We ran r2SCAN on Ca5YMg6 (Immm) and found that its R(450 nm) is 52 %, its R(550 nm) is 54 %, its R(633 nm) is 58 % and its R(650 nm) is 58 %.

When HfZrAl2 (P4/mmm) is calculated with r2SCAN, the R(450 nm) is 47 %, the R(550 nm) is 48 %, the R(633 nm) is 49 % and the R(650 nm) is 50 %.

When Ca2Ir2Zn3In (Cm) is calculated with r2SCAN, the R(450 nm) is 57 %, the R(550 nm) is 61 %, the R(633 nm) is 62 % and the R(650 nm) is 62 %.

When Y6AgTe3Se2 (C2/m) is calculated with r²SCAN+rVV10, the R(450 nm) is 23 %, the R(550 nm) is 33 %, the R(633 nm) is 41 % and the R(650 nm) is 43 %.

We ran r2SCAN on AlCa5 (No. 65) and found that its R(450 nm) is 53 %, its R(550 nm) is 66 %, its R(633 nm) is 66 % and its R(650 nm) is 65 %.

When Al4Ag3Sr2Si (No. 115) is calculated with r2SCAN, the R(450 nm) is 50 %, the R(550 nm) is 57 %, the R(633 nm) is 58 % and the R(650 nm) is 57 %.

When CoCaSi3 (No. 65) is calculated with r2SCAN, the R(450 nm) is 43 %, the R(550 nm) is 36 %, the R(633 nm) is 37 % and the R(650 nm) is 39 %.

We ran r2SCAN on Bi2Pt7PdSb2 (No. 139) and found that its R(450 nm) is 58 %, its R(550 nm) is 61 %, its R(633 nm) is 68 % and its R(650 nm) is 69 %.

When PtBiSrO6 (No. 149) is calculated with r2SCAN, the R(450 nm) is 18 %, the R(550 nm) is 17 %, the R(633 nm) is 13 % and the R(650 nm) is 13 %.

We ran r2SCAN on Nb2TaB4 (No. 71) and found that its R(450 nm) is 48 %, its R(550 nm) is 50 %, its R(633 nm) is 53 % and its R(650 nm) is 53 %.

We ran r2SCAN on ε′-Ag17Mg54 and found that its R(450 nm) is 83 %, its R(550 nm) is 82 %, its R(633 nm) is 82 % and its R(650 nm) is 82 %.

We ran r2SCAN on Pt4RuTa5 (No. 123) and found that its R(450 nm) is 55 %, its R(550 nm) is 59 %, its R(633 nm) is 61 % and its R(650 nm) is 61 %.

We ran r2SCAN on Ga2Pt3Ba (No. 191) and found that its R(450 nm) is 58 %, its R(550 nm) is 63 %, its R(633 nm) is 68 % and its R(650 nm) is 68 %.

We ran r2SCAN on CrRhAl5 (P4/mmm) and found that its R(450 nm) is 48 %, its R(550 nm) is 53 %, its R(633 nm) is 52 % and its R(650 nm) is 52 %.

When Ga3AgPt12 (No. 123) is calculated with r2SCAN, the R(450 nm) is 60 %, the R(550 nm) is 64 %, the R(633 nm) is 63 % and the R(650 nm) is 63 %.

We ran r2SCAN on CuRhZr4 (No. 97) and found that its R(450 nm) is 55 %, its R(550 nm) is 60 %, its R(633 nm) is 62 % and its R(650 nm) is 62 %.

When La2Pd4InSi3 (P-4m2) is calculated with r2SCAN, the R(450 nm) is 42 %, the R(550 nm) is 52 %, the R(633 nm) is 53 % and the R(650 nm) is 54 %.

We ran r2SCAN on Zn5Ag4 (No. 139) and found that its R(450 nm) is 70 %, its R(550 nm) is 72 %, its R(633 nm) is 79 % and its R(650 nm) is 79 %.

When W5Ti2 (No. 166) is calculated with r2SCAN, the R(450 nm) is 52 %, the R(550 nm) is 56 %, the R(633 nm) is 58 % and the R(650 nm) is 59 %.

We ran r2SCAN on CoRuP (P4/nmm) and found that its R(450 nm) is 52 %, its R(550 nm) is 58 %, its R(633 nm) is 59 % and its R(650 nm) is 59 %.

When RhNiCa2 (No. 160) is calculated with r²SCAN+rVV10, the R(450 nm) is 54 %, the R(550 nm) is 47 %, the R(633 nm) is 44 % and the R(650 nm) is 43 %.

We ran r2SCAN on GdPdSn (Pnma) and found that its R(450 nm) is 39 %, its R(550 nm) is 44 %, its R(633 nm) is 48 % and its R(650 nm) is 49 %.

We ran r²SCAN+rVV10 on VSrP (No. 129) and found that its R(450 nm) is 36 %, its R(550 nm) is 39 %, its R(633 nm) is 40 % and its R(650 nm) is 39 %.

We ran r2SCAN on CaIrO3 (P6322) and found that its R(450 nm) is 16 %, its R(550 nm) is 11 %, its R(633 nm) is 23 % and its R(650 nm) is 29 %.